Crystal & Space group & System & Method & Remark & Result \\
\hline
triclinic Ge4S3Se & P-1 & tungsten substituting for germanium (W_Ge), chemically ordered alloy, 2i site, 3 S neighbors, mean bond length 2.44 Å & DD-RSH-CAM & - & highest stable defect charge state 1 e \\
tetragonal AlGaSb2 & P-4m2 & ruthenium substituting for gallium (Ru_Ga), ordered alloy & r²SCAN+rVV10 with HSE06 band edges & - & highest stable defect charge state 1 e; lowest value of q among the stable charge states -1 e \\
cubic AlAs4In3 & P-43m & potassium substituting for aluminum (K_Al), ordered alloy & hybrid DFT (HSE06) & a charge may not be stable & highest stable defect charge state 1 e \\
tetragonal BaO3Ti & - & gold substituting for titanium (Au_Ti) & r²SCAN with HSE06 band edges & the perfect host is probably unstable at 0 K; a further charge may be stable & highest stable defect charge state 1 e; lowest value of q among the stable charge states -3 e \\
cubic BP & - & lead substituting for boron (Pb_B) & r²SCAN with HSE06 band edges & a further charge may be stable; this method missed its lab check & highest stable defect charge state 1 e; lowest value of q among the stable charge states 0.00 e \\
orthorhombic MgO2Zn & Pmc21 & manganese substituting for magnesium (Mn_Mg), ordered alloy & r²SCAN with HSE06 band edges & a charge may not be stable; this method missed its lab check & highest stable defect charge state 3 e \\
cubic Al8As7Sb & F-43m & tungsten in an interstitial position (W_i), ordered alloy & hybrid DFT (HSE06) & a lower state may be missing; a further charge may be stable; this method missed its lab check & highest stable defect charge state 2 e; lowest value of q among the stable charge states 0.00 e \\
ZnTe & F-43m & Nb on Zn's site & hybrid DFT (HSE06) & a further charge may be stable & highest stable defect charge state 1 e \\
LiNbO3-type LiO3Ta & - & manganese substituting for tantalum (Mn_Ta) & hybrid DFT (HSE06) & a further charge may be stable; this method missed its lab check & highest stable defect charge state 2 e \\
orthorhombic GeSe & - & tin substituting for selenium (Sn_Se) & hybrid DFT (HSE06) & a further charge may be stable; a charge may not be stable & highest stable defect charge state 4 e \\
monoclinic BiSbTe3 & P2/m & zinc in an interstitial position (Zn_i), ordered alloy & r²SCAN+rVV10 with HSE06 band edges & a further charge may be stable; a lower state may be missing; this method missed its lab check & highest stable defect charge state 2 e; lowest value of q among the stable charge states 0.00 e \\
zircon-type HfO4Si & - & beryllium substituting for hafnium (Be_Hf) & DD-RSH-CAM & - & highest stable defect charge state 3 e; lowest value of q among the stable charge states -2 e \\